Calculated properties

crystal & method & q$_{Hirshfeld}$(In) in the product [e] & q$_{Hirshfeld}$(Si) in the product [e] \\
\hline
InF$_{3}$ + SiCl$_{2}$ → In(SiCl$_{2}$F)F$_{2}$ (insertion, gas phase) & ωB97X-D3(BJ) & 0.69 & 0.32 \\
InCl$_{3}$ + SiCl$_{2}$ → In(SiCl$_{3}$)Cl$_{2}$ (insertion, gas phase) & ωB97X-D3(BJ) & 0.52 & 0.22 \\